First-principles data

| Crystal | Symmetry | System | Functional | Remark | Result | lab value |
|---|---|---|---|---|---|---|
| Li<sub>6</sub>SbBi | No. 166 | Mg<sub>Li</sub> defect (next to 1 Bi, 10 Li and 3 Sb), under -0.5% of biaxial strain in the (0001) plane ({111} on the underlying cubic axes), 1 in 24 | vdW-DF | doubtful | energy of substitution 1.4 eV | - |
| Y<sub>2</sub>HfO<sub>5</sub>(001) | No. 63 | 16.3 Å film | HSE06@PBE | - | electron affinity (EA) 1.1 eV | - |
| MoSi<sub>4</sub>C<sub>5</sub> | No. 156 | V<sub>Mo</sub><sup>0</sup> defect, 40-atom cell | DFT-LDA | doubtful: the average over energy may be far from the value at the Fermi level itself, and can even change the other way | mean density of states in a window of roughly ±0.4 eV centred on E<sub>F</sub> 0.175 states/eV per atom | - |
| CuSnO<sub>2</sub> | No. 99 | 2D sheet, 1 layer | SevenNet-l3i5 (machine-learned potential) | doubtful: it includes the strain energy of another functional's geometry | heat of formation -0.8 eV per atom | - |
| Fe<sub>3</sub>NiSb<sub>3</sub>As<sub>5</sub> | No. 6 | - | PET-OMat-S (machine-learned potential) | - | heat of formation -0.1 eV per atom | - |
| SrCaAsI | No. 25 | under +1% of biaxial strain in the (001) plane (on the ordered crystal's own axes) | HSEsol | - | computed largest E<sub>g</sub> near the Fermi energy 1.267 eV; computed occupied-unoccupied gap 1.267 eV | - |
| Sc<sub>3</sub>CoC<sub>4</sub>(100) | No. 71 | 6.8 Å film | GGA-PBEsol | - | mean nearest-neighbour distance 1.812 angstrom; slab thickness d between the centres of the outermost atoms 5.281 angstrom; shortest interatomic contact 1.355 angstrom | - |
| VSnS4 | C2/m | - | PBE+D3(BJ) | - | a 12.50 angstrom; b lattice parameter 3.451 angstrom; unit-cell parameter c 6.268 angstrom; ρ<sub>calc</sub> 4.217 g/cm3; mean nearest-neighbour distance 2.408 angstrom; β (conventional cell) 119.8 deg | - |
| ordered MoSSe<sub>0.5</sub>Te<sub>0.5</sub> | - | Fe<sub>Mo</sub> defect (next to 3 S, 2 Se and 1 Te) in a sheet, 25% Fe | GGA-PBEsol | - | thickness t measured between outermost atomic centres 3.429 angstrom; average nearest-neighbor distance at the 6-coordinate dopant site 2.412 angstrom; areal strain based on area per atom -0.314 % | - |
| ordered W<sub>0.25</sub>Mo<sub>0.75</sub>Se<sub>2</sub> | No. 187 | W<sub>Mo</sub><sup>0</sup> defect (site 1 of 2), 36-atom cell, from the pure elements | PBE+D3(BJ) | - | formation enthalpy 0.4 eV | - |
| GeSb<sub>2</sub>Se<sub>4</sub> | No. 160 | V<sub>Ge</sub><sup>0</sup> defect, 28-atom cell | rev-vdW-DF2 | - | computed largest E<sub>g</sub> near the Fermi energy 0.262 eV; computed occupied-unoccupied gap 0.000 eV | - |
| ordered W<sub>0.5</sub>Mo<sub>0.5</sub>O<sub>3</sub> | No. 103 | - | GGA-PBEsol | doubtful | m<sub>h</sub>* (harmonic average over directions) 1.806 mₑ | - |
| zinc-blende gallium(III) arsenide | - | As<sub>i</sub><sup>0</sup> defect, 32-atom cell | PBE+D3(BJ) | doubtful: the moment doesn't fit the electron count, so bands are partly filled on this k-mesh | net μ<sub>spin</sub> per cell 0.878 Bohr magnetons; largest local magnetic moment (spin contribution) 0.128 Bohr magnetons | - |
| copper iron selenide | No. 111 | Fe<sub>Cu</sub><sup>0</sup> defect (10-fold site), 32-atom cell | GGA-PBEsol | - | average outward relaxation of the first-neighbor shell around the defect -0.012 angstrom; largest displacement magnitude among host-lattice atoms 0.082 angstrom | - |
| rock-salt GaN | Fm-3m | (001) surface, 6.4 Å film | HSE06 hybrid DFT | - | ionization potential (IP) 5.2 eV | GaN (P63mc): ionisation energy = 7.5 eV (p-type; sum of electron affinity and band gap) |
| HfNCl | Pmmn | - | optB88-vdW | doubtful | m<sub>h</sub>* (harmonic average over directions) 0.617 mₑ | - |
| MgCdZn<sub>4</sub>O<sub>6</sub> | No. 156 | - | GGA-PBE | - | a 3.335 angstrom; unit-cell parameter c 16.28 angstrom | - |
| Si<sub>2</sub>CGe | No. 25 | - | GGA-PBE | - | a 3.478 angstrom; b lattice parameter 3.576 angstrom; unit-cell parameter c 5.113 angstrom | - |
| CoFe(010) | No. 11 | 16.0 Å film | PW91 | - | mean density of states in a window of roughly ±0.2 eV centred on E<sub>F</sub> 0.983 states/eV per atom; spin polarization near the Fermi level -70.52 %; largest local magnetic moment (spin contribution) 2.740 Bohr magnetons | - |
| Na<sub>2</sub>SbNbO<sub>6</sub> | No. 225 | - | SevenNet-0 (machine-learned potential) | - | modulus of rigidity (Hill average) 95.95 GPa; E<sub>VRH</sub> 241.8 GPa; elastic stiffness c11 363.9 GPa; elastic stiffness c12 69.65 GPa; elastic stiffness c44 71.58 GPa; frequency of the highest optical mode at Γ in the computed cell 865.4 cm-1 | - |
| cobalt distannide | - | (101)-cut slab, about 8 Å thick, with Sc for the outermost Sn | r2SCAN meta-GGA | - | workfunction 3.9 eV | - |
| RhIrO<sub>4</sub>(100) | No. 65 | 6.4 Å film | GGA-PBE | - | workfunction 6.3 eV | - |
| Hf3TiC2N2 | P4mm | - | GGA-PBE | - | a 3.218 angstrom; unit-cell parameter c 9.056 angstrom; ρ<sub>calc</sub> 11.25 g/cm3; mean nearest-neighbour distance 2.200 angstrom; shortest interatomic contact 2.105 angstrom | - |
| ordered SrZr<sub>0.5</sub>Ti<sub>0.5</sub>O<sub>3</sub> | No. 87 | - | r2SCAN meta-GGA | - | a 5.651 angstrom; unit-cell parameter c 8.113 angstrom | - |
| Cd<sub>2</sub>As<sub>3</sub>I | No. 15 | - | HSE06@PBE | - | computed band-gap energy 1.4 eV | - |
| B1 lanthanum antimonide | - | V<sub>Sb</sub><sup>0</sup> defect, 32-atom cell, Sb-rich | PET-OMat-S (machine-learned potential) | - | formation enthalpy 2.7 eV | - |
| CdTiH<sub>3</sub>F<sub>3</sub> | No. 47 | - | r2SCAN meta-GGA | - | mean density of states in a window of roughly ±0.4 eV centred on E<sub>F</sub> 0.116 states/eV per atom; spin polarization near the Fermi level 72.92 %; largest local magnetic moment (spin contribution) 0.381 Bohr magnetons | - |
| SnSSe | No. 156 | V<sub>Se</sub><sup>0</sup> defect (site 1 of 3), 36-atom cell | PBE+D3(BJ) | - | average outward relaxation of the first-neighbor shell around the defect 0.008 angstrom; largest displacement magnitude among host-lattice atoms 0.629 angstrom | - |
| orthorhombic Cd3SSeTe (100) surface | Imm2 | 4.4 Å film | PBEsol+D3(BJ) | doubtful: it includes the strain energy of another functional's geometry | surface formation energy 0.5 J/m² | - |
| InBAsP(100) | No. 31 | 7.4 Å film | PBE+D3(BJ) | - | ionization potential (IP) 5.2 eV | - |
| cobalt aluminide | No. 166 | - | GGA-PBE | - | mean density of states in a window of roughly ±0.2 eV centred on E<sub>F</sub> 0.877 states/eV per atom; mean magnitude of the group velocity on the Fermi surface 3.508 10⁵ m/s; spin polarization near the Fermi level -30.97 %; largest local magnetic moment (spin contribution) 0.673 Bohr magnetons | - |
| CsBrF(110) | No. 139 | 6.1 Å film | GGA-PBEsol | - | mean nearest-neighbour distance 2.569 angstrom; slab thickness d between the centres of the outermost atoms 3.088 angstrom; shortest interatomic contact 2.420 angstrom | - |